## Ni<sub>2</sub>SnSb (P-6m2)
DFT-r2SCAN results
occupation n_3d per Ni atom: 8.9
centre of gravity of the occupied Ni 3d states with respect to the Fermi energy: -2.16 eV
occupation n_5s per Sn atom: 1.5
centre of gravity of the occupied Sn 5s states with respect to the Fermi energy: -7.60 eV
occupation n_5p per Sn atom: 2.7
centre of gravity of the occupied Sn 5p states with respect to the Fermi energy: -3.54 eV

## Ti4MnPd (P4/mmm)
DFT-r2SCAN results
occupation n_3d per Ti atom: 2.9
centre of gravity of the occupied Ti 3d states with respect to the Fermi energy: -1.33 eV
occupation n_3d per Mn atom: 5.8
centre of gravity of the occupied Mn 3d states with respect to the Fermi energy: -2.19 eV
occupation n_4d per Pd atom: 9.2
centre of gravity of the occupied Pd 4d states with respect to the Fermi energy: -4.07 eV

## Ba4PuNb3O12 (Im-3m)
r2SCAN+U results
occupation n_4d per Nb atom: 2.8
centre of gravity of the occupied Nb 4d states with respect to the Fermi energy: -5.53 eV
occupation n_2p per O atom: 5.0
centre of gravity of the occupied O 2p states with respect to the Fermi energy: -5.31 eV

## La<sub>12</sub>ZrCo<sub>7</sub> (R-3)
DFT-r2SCAN results
occupation n_3d per Co atom: 7.9
centre of gravity of the occupied Co 3d states with respect to the Fermi energy: -1.66 eV

## Ba<sub>2</sub>As<sub>2</sub>Se<sub>5</sub> (P2<sub>1</sub>)
r2SCAN+rVV10 results
occupation n_5p per Ba atom: 6.0
centroid of the occupied Ba 5p PDOS (E<sub>VBM</sub> = 0): -12.54 eV
occupation n_4s per As atom: 1.8
centroid of the occupied As 4s PDOS (E<sub>VBM</sub> = 0): -10.61 eV
occupation n_4p per As atom: 2.9
occupation n_4p per Se atom: 4.8

## Cm4O3Br4 (Pmm2)
r2SCAN+rVV10 results
occupation n_4p per Br atom: 5.3
centroid of the occupied Br 4p PDOS (E<sub>VBM</sub> = 0): -5.12 eV

## Tl<sub>2</sub>GeF<sub>6</sub> (thallium hexafluorogermanate) (P-3m1)
DFT-r2SCAN results
occupation n_4p per Ge atom: 0.7
centroid of the occupied Ge 4p PDOS (E<sub>VBM</sub> = 0): -4.65 eV
occupation n_2p per F atom: 5.6
centroid of the occupied F 2p PDOS (E<sub>VBM</sub> = 0): -2.61 eV

## Y2Zn3In3 (Pmmm)
DFT-r2SCAN results
occupation n_5p per In atom: 2.4
centre of gravity of the occupied In 5p states with respect to the Fermi energy: -2.61 eV

## C26H22MnN12 (P-1)
r2SCAN+rVV10 results
occupation n_1s per H atom: 0.6
centroid of the occupied H 1s PDOS (E<sub>VBM</sub> = 0): -7.20 eV

## Ca6Ge2O (P21/c)
DFT-r2SCAN results
occupation n_4s per Ge atom: 1.7
centroid of the occupied Ge 4s PDOS (E<sub>VBM</sub> = 0): -7.82 eV
occupation n_4p per Ge atom: 4.5
centroid of the occupied Ge 4p PDOS (E<sub>VBM</sub> = 0): -1.53 eV
occupation n_2p per O atom: 5.4
centroid of the occupied O 2p PDOS (E<sub>VBM</sub> = 0): -5.03 eV

## NiCuBi (P4/nmm)
DFT-r2SCAN results
occupation n_6p per Bi atom: 3.5
centre of gravity of the occupied Bi 6p states with respect to the Fermi energy: -3.67 eV

## La<sub>6</sub>IrSb<sub>2</sub> (P-62m)
r2SCAN+rVV10 results
occupation n_5s per Sb atom: 1.5
centre of gravity of the occupied Sb 5s states with respect to the Fermi energy: -9.27 eV
occupation n_5p per Sb atom: 3.6
centre of gravity of the occupied Sb 5p states with respect to the Fermi energy: -2.59 eV

## LiCo<sub>5</sub>S<sub>8</sub> (F-43m)
DFT-r2SCAN results
occupation n_3d per Co atom: 7.6
centre of gravity of the occupied Co 3d states with respect to the Fermi energy: -1.89 eV
occupation n_3p per S atom: 4.6
centre of gravity of the occupied S 3p states with respect to the Fermi energy: -3.71 eV

## K2DyBiTe4 (P2/m)
r2SCAN+rVV10 results
occupation n_3p per K atom: 6.0
centroid of the occupied K 3p PDOS (E<sub>VBM</sub> = 0): -13.59 eV
occupation n_5d per Dy atom: 1.8
occupation n_6s per Bi atom: 2.0
centroid of the occupied Bi 6s PDOS (E<sub>VBM</sub> = 0): -10.21 eV
occupation n_6p per Bi atom: 2.5

## HfAgB (P-3m1)
DFT-r2SCAN results
occupation n_5d per Hf atom: 3.0
centre of gravity of the occupied Hf 5d states with respect to the Fermi energy: -2.73 eV
occupation n_4d per Ag atom: 9.8
centre of gravity of the occupied Ag 4d states with respect to the Fermi energy: -4.88 eV
occupation n_2p per B atom: 2.5
centre of gravity of the occupied B 2p states with respect to the Fermi energy: -4.99 eV

## Rb5Np2O8(O2)2 (C2/m)
DFT-r2SCAN results
occupation n_2p per O atom: 4.4
centre of gravity of the occupied O 2p states with respect to the Fermi energy: -2.93 eV

## Ca4AsNSe (I4mm)
DFT-r2SCAN results
occupation n_4s per As atom: 1.8
centroid of the occupied As 4s PDOS (E<sub>VBM</sub> = 0): -9.45 eV
occupation n_4p per As atom: 5.0
centroid of the occupied As 4p PDOS (E<sub>VBM</sub> = 0): -1.31 eV
occupation n_2p per N atom: 4.9
centroid of the occupied N 2p PDOS (E<sub>VBM</sub> = 0): -1.34 eV

## Sr<sub>2</sub>LaRh (R3m)
DFT-r2SCAN results
occupation n_5d per La atom: 2.1
centre of gravity of the occupied La 5d states with respect to the Fermi energy: -1.88 eV
occupation n_4f per La atom: 0.2
centre of gravity of the occupied La 4f states with respect to the Fermi energy: -2.15 eV
occupation n_4d per Rh atom: 8.6
centre of gravity of the occupied Rh 4d states with respect to the Fermi energy: -2.32 eV

## Rb<sub>6</sub>Au<sub>3</sub>ICl<sub>2</sub> (C2/m)
r2SCAN+rVV10 results
occupation n_4p per Rb atom: 6.0
centroid of the occupied Rb 4p PDOS (E<sub>VBM</sub> = 0): -9.87 eV
occupation n_5d per Au atom: 10
centroid of the occupied Au 5d PDOS (E<sub>VBM</sub> = 0): -1.12 eV
occupation n_5p per I atom: 5.7
centroid of the occupied I 5p PDOS (E<sub>VBM</sub> = 0): -1.12 eV

## Pt<sub>2</sub>AuBi<sub>4</sub> (Fd-3m)
r2SCAN+rVV10 results
occupation n_6p per Bi atom: 3.1
centre of gravity of the occupied Bi 6p states with respect to the Fermi energy: -2.96 eV

## LiTl2AsBr6 (R-3)
r2SCAN+rVV10 results
occupation n_4p per Br atom: 5.4
centroid of the occupied Br 4p PDOS (E<sub>VBM</sub> = 0): -1.67 eV

## Ba<sub>3</sub>SbP (Cmmm)
r2SCAN+rVV10 results
occupation n_5p per Ba atom: 6.0
centroid of the occupied Ba 5p PDOS (E<sub>VBM</sub> = 0): -13.89 eV
occupation n_5s per Sb atom: 1.8
centroid of the occupied Sb 5s PDOS (E<sub>VBM</sub> = 0): -8.13 eV
occupation n_5p per Sb atom: 4.9
centroid of the occupied Sb 5p PDOS (E<sub>VBM</sub> = 0): -1.34 eV

## SrPdPtIn (R3m)
DFT-r2SCAN results
occupation n_4d per Pd atom: 9.5
centre of gravity of the occupied Pd 4d states with respect to the Fermi energy: -2.79 eV
occupation n_5d per Pt atom: 9.2
centre of gravity of the occupied Pt 5d states with respect to the Fermi energy: -2.89 eV
occupation n_5s per In atom: 1.3
centre of gravity of the occupied In 5s states with respect to the Fermi energy: -6.04 eV

## PuRh<sub>2</sub>Au (P4/mmm)
DFT-r2SCAN results
occupation n_5d per Au atom: 9.5
centre of gravity of the occupied Au 5d states with respect to the Fermi energy: -4.87 eV

## Hf<sub>3</sub>ZrBN<sub>3</sub> (Pm-3m)
DFT-r2SCAN results
occupation n_2p per N atom: 4.1
centre of gravity of the occupied N 2p states with respect to the Fermi energy: -5.16 eV

## LaNi2GaAs (P4/nmm)
DFT-r2SCAN results
occupation n_4s per Ga atom: 1.2
centre of gravity of the occupied Ga 4s states with respect to the Fermi energy: -6.48 eV
occupation n_4p per Ga atom: 2.3
centre of gravity of the occupied Ga 4p states with respect to the Fermi energy: -2.93 eV
occupation n_4s per As atom: 1.5
centre of gravity of the occupied As 4s states with respect to the Fermi energy: -11.59 eV

## Ba<sub>2</sub>CaBi<sub>2</sub> (Cmc2<sub>1</sub>)
r2SCAN+rVV10 results
occupation n_5p per Ba atom: 6.0
centroid of the occupied Ba 5p PDOS (E<sub>VBM</sub> = 0): -13.53 eV
occupation n_6s per Bi atom: 1.8
centroid of the occupied Bi 6s PDOS (E<sub>VBM</sub> = 0): -9.45 eV
occupation n_6p per Bi atom: 4.9
centroid of the occupied Bi 6p PDOS (E<sub>VBM</sub> = 0): -0.89 eV

## Bi<sub>3</sub>SbS<sub>6</sub> (Cmc2<sub>1</sub>)
r2SCAN+rVV10 results
occupation n_3p per S atom: 4.7
centroid of the occupied S 3p PDOS (E<sub>VBM</sub> = 0): -2.52 eV

## ZrAl (Pbcm)
DFT-r2SCAN results
occupation n_4d per Zr atom: 3.1
centre of gravity of the occupied Zr 4d states with respect to the Fermi energy: -1.55 eV
occupation n_3p per Al atom: 2.3
centre of gravity of the occupied Al 3p states with respect to the Fermi energy: -2.33 eV

## C16H6CuN8 (P-1)
r2SCAN+rVV10 results
occupation n_3d per Cu atom: 9.6
centre of gravity of the occupied Cu 3d states with respect to the Fermi energy: -1.07 eV
occupation n_2p per C atom: 2.6
centre of gravity of the occupied C 2p states with respect to the Fermi energy: -6.18 eV
occupation n_2p per N atom: 3.6
centre of gravity of the occupied N 2p states with respect to the Fermi energy: -4.55 eV

## Zr<sub>3</sub>BTe (Cmcm)
DFT-r2SCAN results
occupation n_4d per Zr atom: 3.1
centre of gravity of the occupied Zr 4d states with respect to the Fermi energy: -2.05 eV
occupation n_2p per B atom: 2.6
centre of gravity of the occupied B 2p states with respect to the Fermi energy: -2.07 eV
occupation n_5s per Te atom: 1.6
centre of gravity of the occupied Te 5s states with respect to the Fermi energy: -12.98 eV

## KCrAs<sub>2</sub>OSe<sub>6</sub> (C2)
r2SCAN+rVV10 results
occupation n_4p per As atom: 1.9
centroid of the occupied As 4p PDOS (E<sub>VBM</sub> = 0): -4.73 eV
occupation n_2p per O atom: 4.8
centroid of the occupied O 2p PDOS (E<sub>VBM</sub> = 0): -4.73 eV
occupation n_4p per Se atom: 4.4
centroid of the occupied Se 4p PDOS (E<sub>VBM</sub> = 0): -2.10 eV